Simulation summary

## atomic O adsorbed on Ru(0001) precovered with 3.9 O per nm², 1.02 nm² cell
rev-vdW-DF2 results
remark: this method missed its lab check on clean surfaces
formation energy (against H2O(g) and H2(g)): -0.09 eV
change in adsorption energy from the clean surface (positive if weaker): 0.54 eV

## gaseous CoCl2(C2H4), name: dichloro(ethylene)cobalt
ωB97M-V//ωB97X-D3(BJ) results
remark: a ground state's spin is unsure
change in the cation's energy on relaxing from the neutral's geometry: -0.26 eV

## [Ir(OH)<sub>3</sub>(H<sub>2</sub>O)<sub>3</sub>]⁺(aq)/[Ir(OH)<sub>3</sub>(H<sub>2</sub>O)<sub>3</sub>](aq) half-cell
ωB97M-V/SMD//B3LYP-D4 with no outer waters and a literature proton hydration energy results
remark: this method missed its lab check; the method's mean absolute error on like measurements is 0.49 V
standard reduction potential vs SHE: 0.82 V

## amorphous In-Zn-O with In:Zn = 1:1, Zn atom (bonded to 4 O; 3.55 Å from the defect) at an O vacancy holding one H (charge -1; as H on metal; the missing O was bonded to 2 In and 1 Zn; nearest metals In at 1.9 Å, Zn at 2.1 Å, In at 2.2 Å, In at 3.2 Å and Zn at 3.6 Å)
HSE06 on r2SCAN geometries results
remark: such values missed their lab check; a learned potential made the glass; the structure isn't a minimum in HSE06; it may ionize in a larger cell; metals trap two of the electrons, and in HSE06 such forms are almost never as stable as charge +1
quadrupole coupling C_Q of ⁶⁷Zn: -10.3 MHz

## clean Co(0001), N atom (in C6H6N; bonded to H and C, and to 2 Co of the surface) of the adsorbed product of the step aniline → NHPh* + H* (aniline dissociates at a bond to H), coverage = 1.19/nm2
RPBE ΔSCF on r2SCAN+rVV10 geometries results
remark: its lab check passed, but had no case like this; the product may have lower forms
core-level N 1s binding energy (from the Fermi level, calibrated to one measured line): 398.17 eV

## CrB-type ScSi (Cmcm), r2SCAN structure, axes c < a < b
LAK + Boltzmann transport with a constant mean free path results
remark: the same calculation in r2SCAN missed its lab check; so anisotropic that a polycrystal's value can lie far from the mean
ordinary weak-field Hall coefficient at 295 K (negative if electron-like) (field along a): 0.247 ×10⁻¹⁰ m³/C
ordinary weak-field Hall coefficient at 295 K (negative if electron-like) (field along b): 0.304 ×10⁻¹⁰ m³/C
ordinary weak-field Hall coefficient at 295 K (negative if electron-like) (field along c): 3.25 ×10⁻¹⁰ m³/C
ordinary weak-field Hall coefficient at 295 K (negative if electron-like) (averaged over directions): 1.27 ×10⁻¹⁰ m³/C

## alpha-Al<sub>2</sub>O<sub>3</sub>, cadmium-for-aluminum substitution (CdAl), minimum-energy configuration at every charge state
HSEsol results
remark: not checked against measurements
relaxation volume (charge +1, Fermi level at the valence band top): 10.0 Å³
relaxation volume (charge +1, Fermi level at the conduction band bottom): 18.0 Å³

## 2-atom Cu cluster on bare bixbyite In2O3(111), best structure from the search, no reaction with the substrate
GGA-PBEsol results
remark: the same calculation in r2SCAN+rVV10 missed its lab check; rests on an intact structure that is metastable against reacting with the surface
binding energy per atom against isolated adatoms (positive if bound): -0.34 eV
energy to detach one atom as an isolated adatom: -0.68 eV
energy per atom relative to the bulk metal: 1.39 eV
binding energy per atom against free atoms (positive if bound): 2.69 eV

## CH<sub>2</sub>C(C)OH(a) → CHC(C)OH(a) + H(a) on the Rh(211) facet
r2SCAN+rVV10//rev-vdW-DF2 results
remark: not checked against measurements; the slab's lower magnetic state isn't used
reaction energy (each species adsorbed separately): -0.51 eV

## interstitial O in amorphous In-Ga-Zn oxide (In:Ga:Zn = 1:1:2), at a site where it rests at charge 0 as a peroxide ion, with O bonded to Ga at 1.90 Å, In at 2.47 Å, and O bonded to Ga at 1.89 Å, Zn at 2.03 Å, Fermi level at the conduction band minimum, against ½O2
HISS results
remark: a learned potential made the glass; not checked against measurements, and a related check on crystals missed; one site in one model
formation energy (charge 0): 0.90 eV

## single cobalt solute atom on a substitutional site 2.2 Å below the (110) surface of tantalum
RPBE on rescaled rev-vdW-DF2 geometries results
remark: the same calculation in rev-vdW-DF2 missed its lab check on pure metals; its moment differs between functionals, so its structure may too
substitution energy (Co taken from ferromagnetic solid Co, Ta returned to solid Ta): 0.24 eV

## fcc Cu(111) under a monolayer of hexagonal BN, 89 Å² surface supercell
PBEsol + Boltzmann transport results
remark: the same calculation in r2SCAN missed its lab check; the layer has no moiré or disorder to scatter from
diffuseness 1 - p of electron scattering (share of drift momentum lost, 0 if specular): 0.201
added resistivity times thickness per surface of a thick film: 2.32 μΩ cm nm